Relaxed structures from a DFT study of Cr on Si's site at the Si core of the Frank partial of vacancy type in SiC (P63mc)

They can include metastable forms and reference structures, such as a clean host or a free molecule. Learned potentials proposed many of the starting structures, and made any amorphous part.

The defect in the dipole's cell (C360CrSi359, charge +2), relaxed in r2SCAN:
720
Lattice="15.9459 -19.0004 0.0069 16.0182 19.0004 0.1043 0 0 12.3107" pbc="T T T"
C 15.934 -9.074 0.032
Si 19.471 -8.432 0.05
C 21.253 -8.987 0.054
Si 24.794 -8.025 0.069
C 14.192 -6.491 0.051
C 19.479 -6.542 0.073
C 24.793 -6.142 0.071
Si 15.977 -5.933 0.069
Si 21.231 -5.86 0.074
C 16.023 -4.061 0.105
C 21.248 -3.991 0.094
C 10.705 -3.71 0.071
Si 17.785 -3.44 0.11
Si 12.545 -3.341 0.105
C 17.86 -1.566 0.147
Si 21.29 -0.918 0.123
C 8.991 2.876 0.117
Si 21.249 3.974 0.138
C 10.69 5.615 0.115
Si 7.118 5.756 0.065
C 21.279 5.834 0.107
C 16.009 5.933 0.122
Si 12.459 6.387 0.118
Si 17.771 6.572 0.113
C 7.128 7.663 0.065
C 12.466 8.265 0.096
C 17.768 8.463 0.09
Si 10.659 8.695 0.087
Si 15.992 9.082 0.09
C 10.659 10.582 0.068
C 12.684 -1.512 0.188
Si 10.981 -0.87 0.247
Si 16.121 -0.935 0.16
C 16.118 0.931 0.19
Si 14.386 1.554 0.206
Si 19.502 1.553 0.205
C 14.291 3.414 0.161
C 19.488 3.419 0.151
Si 10.738 3.761 0.153
Si 16.031 4.061 0.151
C 11.043 0.919 0.293
C 21.227 0.904 0.264
Si 9.235 1.049 0.397
Si 6.333 0.247 1.221
C 4.494 -0.356 1.349
C 7.996 -3.327 1.401
C 2.632 -2.901 1.444
Si 4.457 -2.311 1.417
Si 0.8 0.328 1.426
C 25.381 0.411 1.372
C 16.792 -16.75 1.469
C 18.622 -14.196 1.52
C 13.239 -14.038 1.501
Si 15.037 -13.485 1.513
Si 20.407 -13.512 1.547
C 15.043 -11.57 1.543
C 9.729 -11.114 1.518
Si 13.285 -10.828 1.536
C 7.944 -8.397 1.5
Si 11.512 -8.154 1.539
C 6.164 -5.681 1.476
Si 7.969 -5.237 1.459
Cr 23.941 -0.896 1.544
C 30.91 -0.302 1.539
Si 27.264 0.524 1.482
C 6.351 2.29 1.475
Si 2.668 2.884 1.469
C 20.403 -11.583 1.574
Si 18.608 -10.993 1.562
C 18.598 -9.094 1.581
C 13.264 -8.936 1.556
C 23.924 -8.734 1.602
Si 16.827 -8.458 1.577
Si 22.119 -8.292 1.597
C 16.84 -6.568 1.604
C 22.121 -6.414 1.613
C 11.517 -6.27 1.557
Si 18.604 -5.938 1.615
Si 13.336 -5.837 1.592
Si 23.864 -5.676 1.606
C 18.639 -4.065 1.643
C 13.392 -3.985 1.639
C 23.845 -3.809 1.607
Si 20.385 -3.407 1.645
Si 9.811 -3.022 1.614
Si 25.493 -2.908 1.605
C 29.116 -2.922 1.569
C 27.391 2.517 1.564
Si 29.209 3.031 1.576
Si 8.036 3.32 1.629
Si 23.884 3.768 1.572
C 8.03 5.226 1.617
C 23.933 5.616 1.591
Si 25.753 5.987 1.6
Si 9.778 6.11 1.646
Si 20.416 6.499 1.641
C 9.797 7.993 1.628
Si 7.982 8.385 1.606
C 15.122 8.429 1.633
C 20.419 8.381 1.62
Si 23.994 8.712 1.608
Si 13.329 8.952 1.631
Si 18.657 9.074 1.624
C 13.317 10.854 1.608
C 18.643 10.973 1.606
Si 11.51 11.315 1.603
Si 22.202 11.406 1.601
Si 16.86 11.634 1.604
C 11.494 13.241 1.592
C 16.844 13.557 1.584
Si 13.224 14.101 1.583
Si 18.641 14.171 1.576
Si 14.984 16.76 1.556
Si 15.176 -3.421 1.65
C 15.269 -1.555 1.697
C 20.472 -1.546 1.683
Si 13.546 -0.915 1.725
Si 18.71 -0.94 1.692
C 18.686 0.926 1.746
Si 16.949 1.564 1.73
C 11.678 3.326 1.704
C 22.105 3.308 1.679
C 16.893 3.439 1.693
Si 13.411 3.998 1.695
Si 18.639 4.057 1.687
C 13.371 5.849 1.662
C 18.641 5.929 1.656
Si 15.126 6.543 1.657
C 9.932 -1.182 1.817
C 13.564 0.928 1.755
Si 11.831 1.514 1.807
Si 22.11 1.461 1.818
C 8.762 -0.102 2.064
C 7.302 -0.572 2.578
Si 7.177 -2.527 2.895
Si 3.565 0.311 2.92
Si 24.625 1.201 2.888
C 14.056 -16.689 3.007
Si 15.885 -16.093 3.015
C 15.919 -14.17 3.047
Si 12.383 -13.308 3.045
Si 8.846 -7.86 3.039
C 8.832 -5.958 3.017
Si 5.312 -4.956 3.007
C 5.346 -3.006 2.966
C 1.727 -0.323 2.956
C 3.591 2.241 2.999
Si 5.402 2.917 3.024
Si 17.716 -13.551 3.062
C 17.719 -11.634 3.093
C 12.38 -11.394 3.07
Si 15.943 -10.969 3.087
Si 21.265 -10.878 3.121
Si 10.635 -10.579 3.06
C 15.935 -9.074 3.109
C 21.253 -8.988 3.129
C 10.599 -8.686 3.07
Si 14.176 -8.37 3.101
Si 19.471 -8.433 3.127
Si 24.795 -8.027 3.139
C 14.192 -6.491 3.128
C 24.796 -6.145 3.136
Si 15.977 -5.933 3.147
Si 10.659 -5.58 3.096
Si 26.514 -5.247 3.132
C 10.705 -3.71 3.149
C 26.483 -3.279 3.126
Si 28.179 -2.311 3.105
C 28.101 -0.265 3.053
Si 29.989 0.362 3.08
C 24.688 3.037 3.089
Si 26.561 3.303 3.111
C 5.386 4.876 3.078
C 26.596 5.225 3.137
Si 7.118 5.756 3.143
Si 23.078 6.314 3.138
C 7.128 7.662 3.142
C 23.078 8.19 3.145
C 10.66 10.581 3.143
C 21.304 10.839 3.142
C 15.975 10.985 3.147
Si 14.177 11.56 3.143
Si 19.539 11.582 3.141
C 14.149 13.502 3.124
C 19.529 13.504 3.119
Si 15.933 14.19 3.119
C 15.91 16.12 3.098
Si 17.733 16.751 3.085
C 19.477 -6.545 3.15
Si 21.229 -5.864 3.158
C 16.023 -4.061 3.183
C 21.243 -4 3.178
Si 17.785 -3.44 3.189
Si 12.545 -3.341 3.183
Si 22.973 -3.31 3.169
C 17.86 -1.566 3.228
C 23.082 -1.449 3.21
Si 16.122 -0.936 3.238
C 8.991 2.876 3.195
C 14.292 3.413 3.239
C 19.494 3.418 3.228
Si 10.738 3.761 3.23
Si 21.255 3.969 3.22
Si 16.032 4.061 3.229
C 10.69 5.615 3.193
C 21.281 5.83 3.177
C 16.01 5.933 3.199
Si 12.46 6.386 3.196
Si 17.771 6.572 3.191
C 12.467 8.265 3.174
C 17.768 8.463 3.167
Si 10.659 8.694 3.164
Si 21.323 8.947 3.154
Si 15.992 9.082 3.168
C 12.684 -1.512 3.265
Si 10.981 -0.87 3.325
Si 21.314 -0.922 3.251
C 16.12 0.93 3.269
Si 14.387 1.554 3.284
Si 19.535 1.553 3.289
C 11.042 0.918 3.371
C 21.29 0.91 3.364
Si 9.235 1.049 3.474
Si 6.333 0.247 4.299
C 4.494 -0.356 4.427
C 16.791 -16.75 4.548
Si 7.969 -5.237 4.537
C 7.996 -3.327 4.479
C 2.631 -2.902 4.522
Si 4.457 -2.311 4.495
Si 0.799 0.327 4.506
C 25.312 0.43 4.472
Si 2.667 2.884 4.547
C 18.622 -14.197 4.597
C 13.237 -14.041 4.579
Si 15.035 -13.487 4.59
Si 20.407 -13.512 4.624
C 15.042 -11.571 4.62
C 9.731 -11.11 4.596
Si 18.608 -10.994 4.64
Si 13.285 -10.828 4.614
C 13.264 -8.935 4.632
C 7.944 -8.396 4.577
Si 11.512 -8.154 4.616
C 11.517 -6.27 4.635
C 6.164 -5.681 4.553
C 29.116 -2.926 4.647
Si 24.224 -1.107 4.648
C 30.91 -0.303 4.621
Si 27.232 0.522 4.579
C 6.351 2.29 4.553
C 27.378 2.511 4.645
Si 14.982 16.758 4.635
C 20.404 -11.583 4.651
C 18.598 -9.095 4.659
C 23.925 -8.736 4.678
Si 16.828 -8.458 4.655
Si 22.116 -8.302 4.675
C 16.84 -6.569 4.682
C 22.116 -6.434 4.69
Si 18.604 -5.939 4.693
Si 13.336 -5.837 4.67
Si 23.863 -5.711 4.688
C 18.636 -4.066 4.722
C 13.392 -3.985 4.717
C 23.846 -3.895 4.688
Si 15.176 -3.421 4.728
Si 20.382 -3.408 4.726
Si 9.811 -3.022 4.691
Si 25.492 -2.973 4.685
Si 29.201 3.026 4.655
Si 8.036 3.32 4.707
Si 23.878 3.782 4.661
C 8.03 5.226 4.694
C 23.937 5.627 4.663
C 13.372 5.848 4.739
C 18.642 5.928 4.732
Si 25.756 5.992 4.681
Si 9.779 6.109 4.723
Si 15.127 6.542 4.734
Si 20.418 6.498 4.716
C 9.798 7.992 4.705
Si 7.983 8.384 4.683
C 15.123 8.428 4.711
C 20.42 8.381 4.696
Si 23.995 8.713 4.685
Si 13.33 8.951 4.709
Si 18.657 9.074 4.701
C 13.318 10.853 4.685
C 18.643 10.973 4.683
Si 11.51 11.312 4.678
Si 22.202 11.406 4.679
Si 16.86 11.634 4.681
C 11.493 13.237 4.663
C 16.843 13.557 4.661
Si 13.223 14.097 4.659
Si 18.64 14.171 4.654
C 15.268 -1.555 4.775
C 20.459 -1.547 4.776
Si 13.545 -0.915 4.802
Si 18.709 -0.939 4.775
C 13.564 0.928 4.833
C 18.697 0.926 4.82
Si 16.956 1.564 4.804
C 11.679 3.326 4.781
C 22.095 3.345 4.766
C 16.895 3.439 4.77
Si 13.412 3.998 4.772
Si 18.642 4.055 4.765
C 9.931 -1.182 4.894
Si 11.831 1.514 4.884
Si 22.18 1.503 4.952
C 8.761 -0.102 5.142
C 7.302 -0.572 5.656
Si 24.496 1.267 5.929
C 5.345 -3.006 6.044
Si 7.177 -2.527 5.973
C 1.726 -0.324 6.035
Si 3.564 0.31 5.998
C 14.05 -16.692 6.085
Si 15.881 -16.095 6.092
C 15.918 -14.172 6.125
Si 17.715 -13.553 6.14
Si 12.386 -13.3 6.123
C 12.384 -11.389 6.149
Si 10.638 -10.576 6.138
C 10.599 -8.684 6.148
Si 8.846 -7.859 6.117
C 8.831 -5.958 6.094
Si 5.312 -4.956 6.084
C 28.084 -0.272 6.132
C 3.591 2.24 6.077
Si 5.402 2.917 6.102
C 17.719 -11.635 6.171
Si 15.942 -10.97 6.165
Si 21.265 -10.88 6.199
C 15.934 -9.075 6.187
C 21.252 -8.993 6.208
Si 14.176 -8.37 6.179
Si 19.471 -8.434 6.205
Si 24.8 -8.036 6.221
C 14.192 -6.491 6.206
C 19.478 -6.546 6.228
C 24.802 -6.166 6.221
Si 15.977 -5.933 6.224
Si 21.232 -5.866 6.232
Si 10.659 -5.58 6.173
Si 26.522 -5.26 6.217
C 10.705 -3.71 6.226
Si 22.986 -3.318 6.222
C 26.496 -3.329 6.212
Si 28.169 -2.329 6.184
C 23.146 -1.42 6.204
Si 29.979 0.357 6.158
C 24.706 3.084 6.175
Si 26.554 3.321 6.193
C 5.386 4.876 6.156
C 26.606 5.24 6.214
Si 7.118 5.756 6.22
Si 23.077 6.319 6.216
C 7.129 7.661 6.219
C 23.079 8.194 6.222
C 17.77 8.463 6.244
Si 10.663 8.691 6.242
Si 21.323 8.948 6.232
Si 15.993 9.081 6.245
C 10.665 10.573 6.221
C 21.304 10.839 6.22
C 15.975 10.984 6.224
Si 14.177 11.558 6.221
Si 19.539 11.582 6.218
C 14.148 13.5 6.202
C 19.529 13.504 6.197
Si 15.932 14.189 6.197
C 15.909 16.119 6.176
Si 17.732 16.75 6.163
C 16.022 -4.061 6.261
C 21.248 -3.999 6.252
Si 17.784 -3.44 6.267
Si 12.545 -3.341 6.26
C 17.856 -1.566 6.307
C 12.683 -1.512 6.343
Si 16.121 -0.935 6.316
Si 21.346 -0.917 6.308
C 16.122 0.93 6.344
C 8.991 2.876 6.272
C 14.293 3.413 6.316
C 19.493 3.418 6.308
Si 10.738 3.761 6.308
Si 21.249 3.983 6.299
Si 16.033 4.06 6.306
C 10.69 5.615 6.27
C 21.278 5.842 6.258
C 16.011 5.932 6.276
Si 12.461 6.385 6.273
Si 17.772 6.571 6.268
C 12.47 8.262 6.251
Si 10.981 -0.87 6.402
C 11.042 0.918 6.448
C 21.277 0.912 6.447
Si 14.388 1.554 6.36
Si 19.538 1.55 6.371
Si 9.234 1.049 6.552
Si 6.333 0.247 7.377
C 4.494 -0.356 7.505
C 25.268 0.453 7.514
C 16.789 -16.751 7.625
C 6.164 -5.681 7.631
Si 7.968 -5.237 7.615
C 7.996 -3.327 7.557
C 2.631 -2.902 7.599
Si 4.457 -2.311 7.573
Si 0.797 0.326 7.583
Si 27.2 0.53 7.642
C 6.351 2.29 7.631
Si 2.666 2.883 7.625
C 18.621 -14.197 7.675
C 13.237 -14.04 7.656
Si 15.035 -13.488 7.668
Si 20.407 -13.513 7.702
C 15.043 -11.571 7.698
C 20.403 -11.585 7.729
C 9.732 -11.106 7.674
Si 18.608 -10.994 7.717
Si 13.287 -10.826 7.692
C 18.598 -9.095 7.737
C 13.264 -8.934 7.71
Si 16.828 -8.458 7.733
C 7.944 -8.395 7.655
Si 11.512 -8.154 7.694
C 11.516 -6.269 7.713
Si 13.336 -5.837 7.747
C 29.115 -2.93 7.726
Si 24.225 -1.103 7.698
C 30.905 -0.305 7.697
C 27.373 2.516 7.72
Si 29.196 3.026 7.732
Si 23.881 3.796 7.735
C 23.936 5.639 7.744
C 11.498 13.223 7.748
C 16.842 13.556 7.739
Si 13.221 14.093 7.739
Si 18.64 14.171 7.731
Si 14.979 16.756 7.712
C 23.925 -8.741 7.758
Si 22.117 -8.303 7.752
C 16.84 -6.569 7.76
C 22.117 -6.434 7.767
Si 18.605 -5.939 7.77
Si 23.864 -5.71 7.759
C 18.639 -4.065 7.798
C 13.391 -3.985 7.795
C 23.843 -3.889 7.758
Si 15.175 -3.421 7.805
Si 20.387 -3.407 7.797
Si 9.811 -3.022 7.769
Si 25.496 -2.972 7.752
C 20.477 -1.547 7.835
Si 18.718 -0.939 7.845
Si 8.036 3.32 7.785
C 16.894 3.439 7.848
C 22.096 3.352 7.841
Si 13.412 3.997 7.85
Si 18.641 4.055 7.842
C 8.031 5.226 7.772
C 13.372 5.847 7.817
C 18.642 5.929 7.811
Si 25.758 5.998 7.757
Si 9.779 6.109 7.801
Si 15.127 6.542 7.812
Si 20.417 6.503 7.796
C 9.799 7.991 7.784
Si 7.984 8.382 7.761
C 15.124 8.427 7.789
C 20.419 8.385 7.775
Si 23.995 8.714 7.763
Si 13.332 8.949 7.786
Si 18.657 9.075 7.779
C 13.321 10.848 7.764
C 18.642 10.974 7.761
Si 11.513 11.306 7.759
Si 22.201 11.406 7.757
Si 16.859 11.634 7.759
C 15.265 -1.555 7.851
Si 13.543 -0.915 7.879
C 13.563 0.928 7.908
C 18.691 0.926 7.898
Si 16.954 1.564 7.882
C 11.678 3.326 7.859
C 9.932 -1.182 7.972
Si 11.83 1.514 7.961
Si 22.167 1.509 8.028
C 8.762 -0.102 8.22
C 7.302 -0.572 8.734
Si 24.484 1.274 8.99
C 5.346 -3.006 9.122
Si 7.177 -2.527 9.05
C 1.727 -0.324 9.111
Si 3.565 0.31 9.075
C 14.049 -16.692 9.161
Si 15.88 -16.095 9.17
C 15.918 -14.172 9.203
Si 17.715 -13.552 9.218
Si 12.386 -13.3 9.2
C 17.719 -11.635 9.249
C 12.385 -11.388 9.226
Si 15.943 -10.97 9.243
Si 10.638 -10.576 9.216
C 10.599 -8.684 9.227
Si 8.846 -7.859 9.195
C 8.831 -5.958 9.172
Si 5.312 -4.956 9.162
C 28.069 -0.27 9.201
Si 29.973 0.358 9.231
C 3.591 2.24 9.155
Si 5.402 2.917 9.18
C 5.386 4.876 9.234
Si 17.732 16.75 9.24
Si 21.265 -10.88 9.277
C 15.934 -9.075 9.264
C 21.252 -8.992 9.286
Si 14.176 -8.37 9.257
Si 19.471 -8.433 9.282
Si 24.799 -8.033 9.299
C 14.192 -6.491 9.284
C 19.478 -6.545 9.305
C 24.8 -6.161 9.299
Si 15.977 -5.933 9.302
Si 21.231 -5.866 9.307
Si 10.659 -5.58 9.252
Si 26.521 -5.258 9.292
C 16.022 -4.061 9.338
C 21.248 -3.999 9.327
C 10.705 -3.71 9.304
Si 17.784 -3.441 9.341
Si 12.545 -3.341 9.338
Si 22.984 -3.315 9.29
C 26.494 -3.328 9.287
Si 28.165 -2.327 9.259
C 23.142 -1.418 9.253
C 8.991 2.876 9.35
C 24.704 3.087 9.252
Si 26.552 3.321 9.268
C 26.605 5.241 9.291
C 10.69 5.615 9.349
Si 7.118 5.756 9.298
C 21.279 5.843 9.338
Si 23.078 6.32 9.296
Si 17.771 6.572 9.346
C 7.129 7.662 9.298
C 23.079 8.194 9.302
C 12.469 8.262 9.329
C 17.769 8.463 9.323
Si 10.662 8.692 9.32
Si 21.323 8.948 9.311
Si 15.993 9.082 9.323
C 10.664 10.576 9.302
C 21.304 10.84 9.298
C 15.975 10.984 9.303
Si 14.176 11.558 9.299
Si 19.539 11.582 9.296
C 14.148 13.5 9.282
C 19.529 13.504 9.275
Si 15.932 14.189 9.275
C 15.908 16.118 9.253
C 17.855 -1.567 9.375
C 12.683 -1.512 9.421
Si 16.119 -0.935 9.39
Si 21.341 -0.918 9.374
C 16.116 0.93 9.419
Si 14.385 1.555 9.437
Si 19.529 1.55 9.446
C 14.291 3.414 9.394
C 19.492 3.419 9.386
Si 10.738 3.761 9.385
Si 21.25 3.984 9.374
Si 16.031 4.061 9.383
C 16.01 5.933 9.355
Si 12.461 6.385 9.351
Si 10.981 -0.87 9.48
C 11.042 0.919 9.525
C 21.267 0.909 9.523
Si 9.235 1.049 9.63
Si 6.333 0.247 10.454
C 7.996 -3.327 10.634
C 4.494 -0.356 10.582
C 25.265 0.455 10.581
C 16.791 -16.751 10.702
C 13.237 -14.041 10.734
Si 15.035 -13.487 10.746
C 7.944 -8.396 10.734
C 6.164 -5.681 10.709
Si 7.969 -5.237 10.693
C 2.632 -2.902 10.677
Si 4.457 -2.311 10.65
Si 24.228 -1.094 10.739
Si 0.799 0.327 10.658
Si 27.203 0.534 10.716
C 6.351 2.29 10.708
Si 2.667 2.884 10.702
C 18.622 -14.197 10.753
Si 20.407 -13.512 10.78
C 15.043 -11.571 10.776
C 20.404 -11.583 10.808
C 9.731 -11.108 10.751
Si 18.608 -10.993 10.795
Si 13.286 -10.826 10.769
C 18.598 -9.094 10.815
C 13.264 -8.934 10.788
C 23.925 -8.735 10.838
Si 16.827 -8.458 10.81
Si 22.116 -8.3 10.83
Si 11.512 -8.154 10.772
C 16.84 -6.569 10.837
C 22.116 -6.43 10.845
C 11.517 -6.27 10.791
Si 18.604 -5.939 10.847
Si 13.336 -5.837 10.825
Si 23.86 -5.704 10.834
C 23.843 -3.882 10.832
Si 9.811 -3.022 10.847
Si 25.491 -2.966 10.819
C 29.114 -2.926 10.803
C 30.91 -0.303 10.769
C 27.374 2.514 10.797
Si 29.198 3.026 10.809
Si 23.884 3.783 10.813
C 23.937 5.629 10.825
Si 25.758 5.994 10.835
Si 7.983 8.384 10.84
Si 23.995 8.713 10.842
C 13.317 10.854 10.842
C 18.643 10.974 10.839
Si 11.509 11.314 10.84
Si 22.202 11.406 10.835
Si 16.86 11.634 10.837
C 11.491 13.241 10.834
C 16.843 13.557 10.817
Si 13.222 14.099 10.818
Si 18.64 14.171 10.809
Si 14.981 16.758 10.789
C 18.636 -4.067 10.875
C 13.392 -3.985 10.872
Si 15.176 -3.421 10.883
Si 20.381 -3.41 10.869
C 15.268 -1.554 10.929
C 20.454 -1.552 10.895
Si 18.701 -0.939 10.916
Si 8.036 3.32 10.862
C 11.678 3.326 10.937
C 22.096 3.345 10.917
C 16.891 3.44 10.925
Si 13.411 3.998 10.928
Si 18.638 4.057 10.918
C 8.031 5.226 10.85
C 13.371 5.848 10.895
C 18.641 5.93 10.889
Si 9.779 6.109 10.879
Si 15.126 6.543 10.89
Si 20.416 6.501 10.875
C 9.798 7.992 10.862
C 15.122 8.429 10.867
C 20.419 8.383 10.854
Si 13.329 8.952 10.864
Si 18.657 9.074 10.857
C 9.932 -1.182 11.05
Si 13.545 -0.915 10.957
C 13.564 0.928 10.987
C 18.675 0.925 10.969
Si 11.831 1.514 11.039
Si 16.943 1.565 10.957
Si 22.149 1.504 11.096
C 8.762 -0.102 11.298
C 7.302 -0.571 11.811
Si 7.177 -2.527 12.128
Si 24.479 1.242 12.077
C 14.055 -16.689 12.237
Si 15.884 -16.093 12.246
C 8.832 -5.958 12.25
Si 5.312 -4.956 12.24
C 5.346 -3.006 12.199
C 23.084 -1.421 12.246
C 1.727 -0.323 12.188
Si 3.565 0.311 12.153
C 3.591 2.241 12.232
C 15.919 -14.17 12.28
Si 17.716 -13.551 12.295
Si 12.385 -13.303 12.277
C 17.719 -11.634 12.327
C 12.383 -11.39 12.303
Si 15.943 -10.969 12.32
Si 10.637 -10.578 12.294
C 10.599 -8.686 12.304
Si 14.176 -8.37 12.335
Si 8.846 -7.86 12.272
Si 10.659 -5.58 12.329
Si 28.177 -2.307 12.336
C 28.101 -0.265 12.268
Si 29.988 0.362 12.303
Si 5.402 2.917 12.257
C 24.709 3.059 12.337
Si 26.557 3.312 12.347
C 5.386 4.876 12.311
C 15.91 16.12 12.33
Si 17.733 16.751 12.318
Si 21.265 -10.877 12.355
Si 26.51 -5.244 12.379
Si 22.978 -3.301 12.358
C 26.475 -3.268 12.376
C 26.604 5.233 12.369
Si 23.077 6.314 12.374
C 23.078 8.189 12.38
Si 21.323 8.947 12.389
C 21.304 10.839 12.376
C 15.975 10.985 12.38
Si 14.177 11.561 12.376
Si 19.539 11.582 12.374
C 14.15 13.502 12.358
C 19.529 13.504 12.352
Si 15.934 14.19 12.352
